InGaZnO$_4$ (No. 10), zinc–zinc defect pair (Zn$_\text{Ga}$–Zn$_\text{Ga}$), Ga and Zn ordered in rows, charge +1, spin 3/2, about Cs symmetry, nucleus: Zn with 4 O at 1.95 to 2.00 Å, part of the defect, 2.52 Å from the atom with the most spin by HSE06 (remark: the isotropic part lacks core polarization) → ⁶⁷Zn HFC tensor eigenvalue of least magnitude -6.53 MHz, principal component of A(⁶⁷Zn) with the second-largest absolute value -8.39 MHz, largest-magnitude principal value of the ⁶⁷Zn hyperfine tensor -8.49 MHz